formula; system; theory; remark; result
bare rutile TiO2(110); "surface Ti atom (bonded to 5 O, and to O of the adsorbate; 1.2 Å below the adsorbate-free surface's top heavy atom) beside the adsorbed product of the step MoO2Cl2 → MoO2Cl* + Cl*, coverage 0.87 per nm²"; r2SCAN+rVV10; the product may have lower forms; "Ti-O bond length (min) 1.92 Å; Ti-O bond length (max) 2.04 Å; d(Ti–O_ads) 1.95 Å"
O-terminated TiN(111) (1 ML of O on the sites of the next N layer, with H on one third of the O atoms); "surface Ti atom (bonded to 3 O, and to F of the adsorbate; 0.6 Å above the adsorbate-free surface's top heavy atom) beside adsorbed atomic F, surface concentration Γ = 1.08 nm⁻²"; r2SCAN+rVV10; "an idealized termination; a bond of the surface opens"; "Ti-O bond length (min) 1.79 Å; Ti-O bond length (max) 1.97 Å; d(Ti–F_ads) 1.78 Å"